DFT results

Compound & System & Functional & Remark & Result \\
\hline
Ru/a-HfO$_{2}$/Ru junction with (0001)-oriented electrodes & O vacancy (2.2 Å into the amorphous HfO2 from the electrode's outer plane; nearest its centre are O at 1.6 Å, Hf at 2.0 Å and O at 2.1 Å) in a stack & PBEsol on r2SCAN geometries & atoms' shifts narrowly missed their lab check; one small model of the interface; the stack has a lower, rebuilt form; includes a wider rearrangement of the stack & defect-induced initial-state O 1s CLS of a single atom at 1.6 Å from the centre of the defect -0.18 eV; defect-induced initial-state Hf 4f CLS of a single atom at 2.0 Å from the centre of the defect 0.23 eV; defect-induced initial-state O 1s CLS of a single atom at 2.1 Å from the centre of the defect 0.46 eV; defect-induced initial-state Hf 4f CLS of a single atom at 2.2 Å from the centre of the defect -0.19 eV; defect-induced initial-state Ru 3d CLS of a single atom at 2.2 Å from the centre of the defect -0.31 eV; defect-induced initial-state O 1s CLS of a single atom at 2.6 Å from the centre of the defect 0.11 eV \\
cubic diamond (carbon) & interstitial nitrogen atom, ground-state configuration in each charge state & DFT-r2SCAN & - & (+/0) defect level above the top of the valence band 0.21 eV; linear pressure coefficient of ε(+1/0) − E$_{VBM}$ 0 meV/GPa; pressure derivative of the (+1/0) level depth below the conduction-band minimum 5 meV/GPa \\
N on O's site in amorphous In-Ga-Zn oxide (In:Ga:Zn = 4:2:3) & at an O site originally bonded to Ga at 1.82 Å, Zn at 1.97 Å, Zn at 2.02 Å, In at 2.26 Å & DD-PBE0 & a learned potential made the glass; not checked against measurements, and a related check on crystals missed; one site in one model & (+/-) defect level below the bottom of the conduction band 1.28 eV; (+/-) defect level above the top of the valence band 1.72 eV \\
a free-standing (110) film of 6 cation layers cut from tetragonal (P42/nmc) HfO2 & indexed on a 3.6 × 3.6 × 5.2 Å cell, with 2 HCl taken up on each face per 26 Å² cell & r2SCAN+rVV10 & not checked against measurements; it may have no barrier to the lower form; the bare film was held to its symmetry; sensitive to the arrangement of H; only metastable & ΔIP vs. bare film (bulk VBM reference, mean of both surfaces) 0.61 eV \\
wurtzite Al0.67Sc0.33N with Mg on 2.08% of the cation sites and Ti on 2.08% of the cation sites & stress-free, one quasi-random Al30Sc16TiMgN48 cell & DFT-HSE06 & this method missed its lab check & theoretical bandgap (counting any defect levels) 4.3 eV \\
a parallel bilayer of GaS on H-MoTe2 in AbA BccB stacking & sites lettered from the bottom, anions in capitals, strained to a common lattice & HSE06 on r2SCAN+rVV10 geometries & not checked against measurements & VBM at K relative to the vacuum level above -5.228 eV; proportion of the valence-band-edge state localised in layer 1 from the bottom 100 %; proportion of the valence-band-edge state localised in layer 2 from the bottom 0.00 %; E$_{C}$(K) − E$_{vac}$,top -3.763 eV; CBM weight on layer 1 from the bottom 100 %; CBM weight on layer 2 from the bottom 0.00 % \\
beta-silicon nitride & selenium on the nitrogen site, N site with 3 Si ligands, mean bond length 1.73 Å, net spin moment 0 μB when the charge is +1 and 1 μB when it is 0, metastable geometry at charge +1 & HISS & one charge is never the lowest (negative U); one vibration describes it poorly; from an extrapolated curve; such values missed their lab check & electron–phonon coupling strength (Huang–Rhys factor) in charge state 0, from the geometry of charge state +1 59 \\
the reaction Ru(EtCp)(dmpd)* → Ru(CH3C(CH2)CC(CH2)CH3)(EtCp)* + H* on Ru(10-11) & dmpd: 2,4-dimethylpentadienyl & r2SCAN+rVV10//rev-vdW-DF2 & this method puts whole depositions too far uphill & ΔE$_{rxn}$ (species adsorbed separately) -3.30 eV \\
COH on Mo(321) & - & rev-vdW-DF2 & - & Bader charge on the adsorbate (net) -1.01 e; adsorption-induced work function shift Δφ for a surface area of 1.11 nm² per adsorbate -0.18 eV; highest harmonic wavenumber of the adsorbate 3493 cm^-1 \\
wurtzite Al$_{0.67}$Sc$_{0.33}$N doped with Zn on 12.5% of cation sites and charge-compensated by vacancies on 4.17% of the N sites & fully relaxed, single Al$_{26}$Sc$_{16}$Zn$_{6}$N$_{46}$ SQS, single domain & DFT (LDA) & not checked against measurements & piezoelectric coefficient e$_{33}$ 2.74 C/m²; piezoelectric coefficient e$_{31}$ -0.66 C/m²; piezoelectric coefficient e$_{15}$ -0.26 C/m²; clamped-film piezoelectric coefficient e$_{31}$,f -2.70 C/m² \\
gaseous BH2(CF3) & name: (trifluoromethyl)borane & ωB97M-V//ωB97X-D3(BJ) & - & IP_vert 12.90 eV; adiabatic IP 11.56 eV \\
tetragonal pentamolybdenum trisilicide & monocrystalline with (110) top facet, current flow in the plane of that facet and normal to [001], zero surface specularity & r2SCAN + a Boltzmann size-effect model & not checked against measurements; its bulk resistivity comes from a calculation that missed its lab check & electrical resistivity at T = 295 K for a square cross-section interconnect line with 5 nm width 61.0 uOhm cm; electrical resistivity at T = 295 K for a square cross-section interconnect line with 10 nm width 50.0 uOhm cm; electrical resistivity at T = 295 K for a square cross-section interconnect line with 20 nm width 44.6 uOhm cm \\
gas-phase reaction InH2(OMe) → InH2 + OMe & - & a collision-limit estimate on CCSD(T)//PBE0-D3(BJ) & not checked against measurements & log10 of the upper limit to the high-pressure-limit rate constant (s⁻¹) at 200 °C -19.0; log10 of the upper limit to the high-pressure-limit rate constant (s⁻¹) at 300 °C -12.6; log10 of the upper limit to the high-pressure-limit rate constant (s⁻¹) at 400 °C -8.1 \\
an intermediate of the gas-phase ligand exchange RhCl(PF3)2 + AlH(CH3)2 → RhH(PF3)2 + Al(CH3)2Cl & singlet, with both the old and the new bonds & r2SCAN-D4//ωB97X-D3(BJ) & not checked against measurements & relative enthalpy ΔH at 298 K (isolated reactants taken as zero) -243.4 kJ mol⁻¹ \\
Co(CO)$_{3}$(NO) adsorbed on Si-terminated CoSi$_{2}$(111) with 16.1 × 10¹⁴ atoms/cm² of predeposited Si & supercell area of 1.12 nm² & rev-vdW-DF2 & - & N–O bond length in the adsorbate 1.45 angstrom \\
gas-phase reaction IrCl(PF3)2 → Ir(PF3)2 + Cl & - & ωB97M-V//PBE0-D3(BJ) & not checked against measurements & ΔH$_{diss}$(298 K) of the bond 428.7 kJ mol⁻¹; Gibbs free energy of reaction at 298 K and 1 bar 383 kJ mol⁻¹; Gibbs free energy of reaction at 500 K and 1 bar 351 kJ mol⁻¹; Gibbs free energy of reaction at 700 K and 1 bar 318 kJ mol⁻¹ \\
β-ZrF4(100) & reaction Zr* + F* + HBr(g) → ZrBr* + HF(g) at a top Zr atom (originally bonded to 6 F), 1.54 nm² cell & rev-vdW-DF2//r2SCAN+rVV10 & not checked against measurements & reaction energy of ligand uptake 0.28 eV \\
N-incorporated SiO$_{2}$ on Si(001) & O atom (bonded to 2 Si at 1.62 to 1.63 Å with an angle of 129°; 3.4 Å from the defect's centre; 2.0 Å into the amorphous SiO2 from the interface) at a Si dangling bond (backed by three Si) with added F (charge 0; 0.6 Å into the Si from the interface) in a stack & r2SCAN ΔSCF on HSE06 geometries & atoms' shifts narrowly missed their lab check; one small model of the interface & core-level shift (CLS) of O 1s from its mean binding energy inside the pristine (defect-free) amorphous SiO$_{2}$ -0.29 eV \\
Ga-Sb hydrolysis step in acidic wet etching of GaSb (modeled by the Ga(OH)$_{2}$(H$_{2}$O)-SbH$_{2}$ cluster) with aqueous H$_{3}$O⁺ & hydrolysis in 1 M etchant with 3 extra explicit solvent waters & ωB97M-V/SMD//B3LYP-D4 & this method missed its lab check; includes the metal's uptake of water; the metal may hold too few waters & ΔG$_{RC}$ relative to isolated reactants (T = 25 °C) -13.9 kJ mol⁻¹; Gibbs energy of the first transition state relative to the separated reactants (3 H transfers, 25 °C) 83.5 kJ/mol; relative Gibbs free energy of the intermediate at 25 °C (bond not yet cleaved, nothing new on the metal centre apart from water, separated reactants = 0) 36.5 kJ mol⁻¹; Gibbs energy of the second transition state relative to the separated reactants (Ga-O forms and Ga-Sb breaks, 25 °C) 45.3 kJ/mol; G(product complex) − G(separated reactants) at 25 °C 12.6 kJ mol⁻¹ \\
aqueous cleavage of the Si-O bond of Si(C3H7)(OH)2-OSiH3 (a cluster model of a low-k film or a silane's monolayer) by F⁻ & 3 additional explicit water molecules, 1 M etchant, associative mechanism & LC-ωPBE-D3(BJ)/SMD//B3LYP-D4 & this method missed its lab check; the change with temperature is unreliable & log10(k$_{Eyring}$/s⁻¹) per bond at 80 °C with 1 mol/L etchant -0.4 \\
gaseous ZrI & name: zirconium monoiodide & ωB97M-V//ωB97X-D3(BJ) & not checked against measurements; a ground state's spin is unsure & adiabatic IP 6.46 eV; adiabatic EA 1.26 eV \\
Ga$_{2}$O$_{3}$ (amorphous) & O atom (neighbours Ga at 1.86 Å (which has 4 O), Ga at 1.93 Å (3 O), Ga at 1.96 Å (6 O); 3.17 Å from the defect) at interstitial H (charge 0; as a hydroxyl; nearest metals Ga at 2.4 Å, Ga at 2.6 Å, Ga at 2.6 Å, Ga at 3.2 Å and Ga at 3.2 Å) & LAK on r2SCAN geometries & not checked against measurements; a learned potential made the glass; this form is never the stable one in HSE06 & ¹⁷O isotropic hyperfine coupling constant -124 MHz; ¹⁷O hyperfine principal value (smallest in magnitude) -113 MHz; intermediate-magnitude principal value of the ¹⁷O hyperfine tensor -113 MHz; largest-magnitude principal component of the oxygen-17 hyperfine interaction -145 MHz \\
amorphous oxide of Ga and Zn in the atomic ratio 1:2 & Zn atom (bonded to 4 O at 1.88 to 2.01 Å), quenched structure 1, no defects & HSE06 on r2SCAN geometries & such values missed their lab check; a learned potential made the glass & ⁶⁷Zn quadrupolar coupling constant C_Q -22.4 MHz \\
Gd,F-codoped polar orthorhombic HfO$_{2}$ (Pca2₁) with Gd on 6.25% of cation sites and F on 3.12% of anion sites & cell and ions relaxed to zero stress, single Hf$_{30}$Gd$_{2}$O$_{62}$F$_{2}$ SQS cell & DFT (LDA) & not checked against measurements; 4f levels left out & theoretical bandgap (counting any defect levels) 4.3 eV \\